DFT results

Ca₂RhZn₃ (No. 166); r2SCAN; Rh 4d electron count per atom (filled states) 8.9; rhodium 4d band centre (filled states only, Fermi level at zero) -2.22 eV; Zn 3d electron count per atom (filled states) 10; zinc 3d band centre (filled states only, Fermi level at zero) -7.41 eV
Sr₄MgFe₃O₁₂ (No. 229); r2SCAN+U; Fe 3d electron count per atom (filled states) 5.6; iron 3d band centre (filled states only, Fermi level at zero) -5.63 eV; O 2p electron count per atom (filled states) 5.1; oxygen 2p band centre (filled states only, Fermi level at zero) -2.28 eV
InAl₄Sb₅ (No. 44); r2SCAN+rVV10; In 5s electron count per atom (filled states) 1.1; DOS-weighted average of E − E_VBM over occupied In 5s states -5.88 eV; In 5p electron count per atom (filled states) 1.9; Al 3p electron count per atom (filled states) 1.9; Sb 5s electron count per atom (filled states) 1.4; DOS-weighted average of E − E_VBM over occupied Sb 5s states -9.50 eV
SrInAl (No. 12); r2SCAN; In 5s electron count per atom (filled states) 1.2; indium 5s band centre (filled states only, Fermi level at zero) -6.05 eV; In 5p electron count per atom (filled states) 2.5; indium 5p band centre (filled states only, Fermi level at zero) -2.55 eV; Al 3p electron count per atom (filled states) 2.5; aluminum 3p band centre (filled states only, Fermi level at zero) -2.58 eV
Tl₂Ag₂US₄ (No. 12); r2SCAN; Tl 6s electron count per atom (filled states) 1.9; DOS-weighted average of E − E_VBM over occupied Tl 6s states -5.11 eV; Tl 6p electron count per atom (filled states) 0.9; Ag 4d electron count per atom (filled states) 9.8; DOS-weighted average of E − E_VBM over occupied Ag 4d states -4.30 eV; U 6d electron count per atom (filled states) 2.3
Rh4PtGa5 (P4/mmm); r2SCAN; Ga 4p electron count per atom (filled states) 2.1; gallium 4p band centre (filled states only, Fermi level at zero) -4.95 eV
12R-PbI₂; r2SCAN+rVV10; Pb 6s electron count per atom (filled states) 2.0; DOS-weighted average of E − E_VBM over occupied Pb 6s states -6.91 eV; Pb 6p electron count per atom (filled states) 1.6; I 5p electron count per atom (filled states) 5.3; DOS-weighted average of E − E_VBM over occupied I 5p states -1.56 eV
V₂W₄Al₃C₃ (No. 15); r2SCAN; V 3d electron count per atom (filled states) 3.9; vanadium 3d band centre (filled states only, Fermi level at zero) -2.77 eV; W 5d electron count per atom (filled states) 5.0; tungsten 5d band centre (filled states only, Fermi level at zero) -3.95 eV; Al 3p electron count per atom (filled states) 2.3; aluminum 3p band centre (filled states only, Fermi level at zero) -4.08 eV
FrZnSbTe₃ (No. 63); r2SCAN+rVV10; Zn 3d electron count per atom (filled states) 10; zinc 3d band centre (filled states only, Fermi level at zero) -7.03 eV; Sb 5s electron count per atom (filled states) 1.9; antimony 5s band centre (filled states only, Fermi level at zero) -8.78 eV; Sb 5p electron count per atom (filled states) 2.7; Te 5s electron count per atom (filled states) 1.9
C₁₀H₉BrCuNS (No. 2); r2SCAN+rVV10; N 2p electron count per atom (filled states) 2.7; DOS-weighted average of E − E_VBM over occupied N 2p states -6.52 eV; H 1s electron count per atom (filled states) 0.7; DOS-weighted average of E − E_VBM over occupied H 1s states -6.67 eV; Cu 3d electron count per atom (filled states) 9.7; DOS-weighted average of E − E_VBM over occupied Cu 3d states -1.32 eV
RhIrIn₂ (No. 47); r2SCAN; In 5p electron count per atom (filled states) 2.0; indium 5p band centre (filled states only, Fermi level at zero) -4.39 eV
Sr3InSn3 (C2/m); r2SCAN; In 5s electron count per atom (filled states) 1.3; indium 5s band centre (filled states only, Fermi level at zero) -6.00 eV; In 5p electron count per atom (filled states) 2.3; indium 5p band centre (filled states only, Fermi level at zero) -3.20 eV; Sn 5s electron count per atom (filled states) 1.6; tin 5s band centre (filled states only, Fermi level at zero) -7.35 eV
K2RuTe3O12 (R-3m); r2SCAN; K 3p electron count per atom (filled states) 6.0; DOS-weighted average of E − E_VBM over occupied K 3p states -12.89 eV; Ru 4d electron count per atom (filled states) 5.8; DOS-weighted average of E − E_VBM over occupied Ru 4d states -3.45 eV; Te 5s electron count per atom (filled states) 0.7; DOS-weighted average of E − E_VBM over occupied Te 5s states -11.11 eV
MnPd₆Au₃ (No. 55); r2SCAN; Mn 3d electron count per atom (filled states) 5.4; manganese 3d band centre (filled states only, Fermi level at zero) -3.23 eV; Pd 4d electron count per atom (filled states) 9.4; palladium 4d band centre (filled states only, Fermi level at zero) -2.22 eV; Au 5d electron count per atom (filled states) 9.7; gold 5d band centre (filled states only, Fermi level at zero) -4.17 eV
Cs₂Nd₂US₆ (No. 12); r2SCAN+rVV10; Cs 5p electron count per atom (filled states) 6.0; DOS-weighted average of E − E_VBM over occupied Cs 5p states -8.89 eV; Nd 5d electron count per atom (filled states) 1.8; U 6d electron count per atom (filled states) 2.3; U 5f electron count per atom (filled states) 2.9; DOS-weighted average of E − E_VBM over occupied U 5f states -0.73 eV
BaIrAgGe (No. 129); r2SCAN; Ge 4s electron count per atom (filled states) 1.6; germanium 4s band centre (filled states only, Fermi level at zero) -9.02 eV; Ge 4p electron count per atom (filled states) 3.2; germanium 4p band centre (filled states only, Fermi level at zero) -3.49 eV
Nb₃MnRh₄ (No. 51); r2SCAN; Nb 4d electron count per atom (filled states) 4.1; niobium 4d band centre (filled states only, Fermi level at zero) -2.69 eV; Mn 3d electron count per atom (filled states) 5.5; manganese 3d band centre (filled states only, Fermi level at zero) -3.07 eV; Rh 4d electron count per atom (filled states) 8.2; rhodium 4d band centre (filled states only, Fermi level at zero) -3.04 eV
Th₂Ni₂Te (No. 12); r2SCAN; Te 5s electron count per atom (filled states) 1.7; tellurium 5s band centre (filled states only, Fermi level at zero) -11.96 eV; Te 5p electron count per atom (filled states) 4.4; tellurium 5p band centre (filled states only, Fermi level at zero) -3.63 eV
LaAg₃F₁₂ (No. 167); r2SCAN; Ag 4d electron count per atom (filled states) 8.9; DOS-weighted average of E − E_VBM over occupied Ag 4d states -2.86 eV; La 5d electron count per atom (filled states) 0.8; DOS-weighted average of E − E_VBM over occupied La 5d states -2.74 eV; La 4f electron count per atom (filled states) 0.2; DOS-weighted average of E − E_VBM over occupied La 4f states -1.96 eV
Ti₄GeSiC₂ (No. 187); r2SCAN; Si 3p electron count per atom (filled states) 2.9; silicon 3p band centre (filled states only, Fermi level at zero) -3.22 eV; C 2p electron count per atom (filled states) 3.3; carbon 2p band centre (filled states only, Fermi level at zero) -3.62 eV
Ca₂ScNi₉ (No. 166); r2SCAN; Sc 3d electron count per atom (filled states) 1.8; scandium 3d band centre (filled states only, Fermi level at zero) -2.47 eV; Ni 3d electron count per atom (filled states) 8.9; nickel 3d band centre (filled states only, Fermi level at zero) -1.93 eV
LiTl2PaSe4 (P2/m); r2SCAN+rVV10; Tl 6s electron count per atom (filled states) 1.9; DOS-weighted average of E − E_VBM over occupied Tl 6s states -4.50 eV; Tl 6p electron count per atom (filled states) 1.0; Pa 6d electron count per atom (filled states) 2.8; Pa 5f electron count per atom (filled states) 1.7; DOS-weighted average of E − E_VBM over occupied Pa 5f states -1.36 eV
Ba3U2VO9 (P-3m1); r2SCAN+U; Ba 5p electron count per atom (filled states) 5.9; DOS-weighted average of E − E_VBM over occupied Ba 5p states -13.91 eV; U 6d electron count per atom (filled states) 1.7; DOS-weighted average of E − E_VBM over occupied U 6d states -5.66 eV; U 5f electron count per atom (filled states) 2.6; DOS-weighted average of E − E_VBM over occupied U 5f states -3.22 eV
orthorhombic carnegieite NaAlSiO₄; r2SCAN; Al 3p electron count per atom (filled states) 0.7; DOS-weighted average of E − E_VBM over occupied Al 3p states -3.32 eV; Si 3p electron count per atom (filled states) 0.9; DOS-weighted average of E − E_VBM over occupied Si 3p states -3.79 eV; O 2p electron count per atom (filled states) 5.2; DOS-weighted average of E − E_VBM over occupied O 2p states -2.17 eV